clean amorphous HfO2, C atom (in C2H5O; bonded to 3 H and C) of reacted EtOH (split into C2H5O (on Hf) and H (on O)), θ = 0.84 nm⁻² / HSE06 ΔSCF on r2SCAN+rVV10 geometries (remark: not checked against measurements; one small patch, and a learned potential made the glass; other products may be lower) / core-level C 1s binding-energy shift (relative to C bonded to 3 H and C in gaseous EtOH) -0.51 eV